r2SCAN+rVV10 gives the (100) face of C3H4KN7O [P21] (a half layer of N termination above N, K, a half layer of N and N, from the bulk band edges) an electron affinity of 1.7 eV.
r2SCAN meta-GGA predicts that the (110) surface of CoSbS [P213] (ending in half a plane of S over Co) has a surface energy of 1.3 J/m².
r2SCAN meta-GGA predicts that the (001) face of monoclinic Ba2MgO7Si2 (O termination above Ba and SiO) has an outer atoms move out from slab middle (O) of -0.09 Å.
DD-RSH-CAM gives O_i in α-Al2O3 a transition level above valence band (+1/0) of 2.44 eV, a transition level below conduction band (+1/0) of 7.62 eV, a transition level above valence band (0/-2) of 5.68 eV and a transition level below conduction band (0/-2) of 4.37 eV.
r2SCAN meta-GGA predicts that the (201) face of AuGa2Sc2 [P4/mbm] (Ga termination above Sc) has a tensile surface stress averaged over directions of 0.6 N/m.
HSE06 hybrid DFT gives the (112) surface of Ba2Ca2BiSbS [I4mm] (ending in half a plane of S over Bi, from the bulk band edges) an electron affinity of 3.2 eV.
r2SCAN with HSE06 band edges gives As_Ge in Ge7Si25 [P1] (1a site at (1.0, 0.99, 0.25)) a transition level above valence band (+1/0) of 1.04 eV and a transition level below conduction band (+1/0) of 0.03 eV.
r2SCAN meta-GGA predicts that the (10-1) surface of Y5ZrN6 [C2/m] (ending in N over Y5ZrN4) has a tensile surface stress averaged over directions of 2.6 N/m.